Computed values

Within r²SCAN, K4BN2Cl (space group Fdd2, #43) is found to have a density of 1.80 g/cm³, an energy above competing phases of 55 meV/atom and a cohesive energy of 3.49 eV/atom. Within r²SCAN, Ag2PtZrO5 (space group C2/m, #12) is found to have a density of 8.17 g/cm³, an energy above competing phases of 79 meV/atom and a cohesive energy of 4.91 eV/atom. Ba2Si5N8 (space group Pmn21, #31) was studied in r²SCAN, where its density equals 4.63 g/cm³, its energy above competing phases equals -18 meV/atom and its cohesive energy equals 5.75 eV/atom. Ni2Cu3Cd4Zn3 (space group Amm2, #38) was studied in r2SCAN+rVV10, where its density equals 9.23 g/cm³, its energy above competing phases equals 23 meV/atom, its cohesive energy equals 2.81 eV/atom and its states at Fermi level equals 0.30 per eV per atom. Y2NiSiO6 (space group P21/c, #14) was studied in r2SCAN+U, where its density equals 4.87 g/cm³ and its energy above competing phases equals 56 meV/atom. Within r²SCAN, Ti2Fe4GeSb (space group P4/mmm, #123) is found to have a density of 8.09 g/cm³, an energy above competing phases of 147 meV/atom, a cohesive energy of 4.49 eV/atom and a states at Fermi level of 0.48 per eV per atom. P3N5 (space group P21/c, #14) was studied in r²SCAN, where its density equals 2.94 g/cm³, its energy above competing phases equals 50 meV/atom and its cohesive energy equals 4.63 eV/atom. Experiment gives P3N5 (α) a density of 2.77 g/cm³. Within r²SCAN, Tl5PbSi3 (space group P21/m, #11) is found to have a density of 8.98 g/cm³, an energy above competing phases of 31 meV/atom, a cohesive energy of 3.00 eV/atom and a states at Fermi level of 0.31 per eV per atom. ordered W0.5Mo0.5Si2 (space group P4/mmm, #123) was studied in r²SCAN, where its density equals 8.11 g/cm³, its energy above competing phases equals 0 meV/atom, its cohesive energy equals 5.77 eV/atom and its states at Fermi level equals 0.07 per eV per atom. LuMgTiH7 (space group C2/m, #12) was studied in r2SCAN+rVV10, where its density equals 4.87 g/cm³, its energy above competing phases equals 63 meV/atom, its cohesive energy equals 3.24 eV/atom and its states at Fermi level equals 0.11 per eV per atom. Within r2SCAN+rVV10, Mn7Ge3 (space group I4/mmm, #139) is found to have a density of 7.29 g/cm³, a cohesive energy of 3.84 eV/atom and a states at Fermi level of 0.452 per eV per atom. Cr3GaC (space group Cmcm, #63) was studied in r²SCAN, where its density equals 6.66 g/cm³, its cohesive energy equals 4.22 eV/atom and its states at Fermi level equals 0.568 per eV per atom. MgZr(SO4)3 (space group R3c, #161) was studied in r²SCAN, where its density equals 2.70 g/cm³, its energy above competing phases equals -25 meV/atom and its cohesive energy equals 5.06 eV/atom. AlO(NO3) (space group P21/c, #14) was studied in r2SCAN+rVV10, where its density equals 2.61 g/cm³, its energy above competing phases equals 81 meV/atom and its cohesive energy equals 4.77 eV/atom. Na4Cd2Bi2O (space group I4/mmm, #139) was studied in r2SCAN+rVV10, where its density equals 6.06 g/cm³, its energy above competing phases equals -13 meV/atom and its cohesive energy equals 2.38 eV/atom. Within r2SCAN+rVV10, wurtzite HgSe is found to have a density of 8.00 g/cm³, an energy above competing phases of 29 meV/atom, a cohesive energy of 1.95 eV/atom and a states at Fermi level of 0.01 per eV per atom. In experiments on HgSe (F-43m), the cohesive energy is 80 kcal/mol. In experiments on HgSe (tiemannite, F-43m), the density is 8.2 g/cm³. WIr (space group Pnma) was studied in r²SCAN, where its density equals 20.93 g/cm³, its energy above competing phases equals 84 meV/atom, its cohesive energy equals 7.76 eV/atom and its states at Fermi level equals 0.55 per eV per atom. Within r²SCAN, BaFe2S4 (space group Cccm, #66) is found to have a density of 3.60 g/cm³, an energy above competing phases of -54 meV/atom and a cohesive energy of 4.49 eV/atom. Within r²SCAN, ordered Sn0.25Si0.75 (space group P1, #1) is found to have a density of 3.51 g/cm³, an energy above competing phases of 47 meV/atom and a cohesive energy of 4.27 eV/atom. tetragonal Mo2B was studied in r²SCAN, where its density equals 9.24 g/cm³, its energy above competing phases equals 24 meV/atom, its cohesive energy equals 6.14 eV/atom and its states at Fermi level equals 0.66 per eV per atom. Experimentally, it has a density of 9.254 g/cm³ (X-ray density). BiGaO3 (space group R3c, #161) was studied in r²SCAN, where its density equals 8.95 g/cm³, its energy above competing phases equals 51 meV/atom and its cohesive energy equals 4.38 eV/atom. Within r²SCAN, MgAu (space group I41/amd) is found to have a density of 10.50 g/cm³, an energy above competing phases of 80 meV/atom, a cohesive energy of 3.10 eV/atom and a states at Fermi level of 0.27 per eV per atom. HfTiSe3 (space group P-1, #2) was studied in r2SCAN+rVV10, where its density equals 7.01 g/cm³, its energy above competing phases equals 10 meV/atom, its cohesive energy equals 5.39 eV/atom and its states at Fermi level equals 0.19 per eV per atom. Within r²SCAN, Al7O2F17 (space group C2/c, #15) is found to have a density of 3.09 g/cm³, an energy above competing phases of 82 meV/atom and a cohesive energy of 5.48 eV/atom.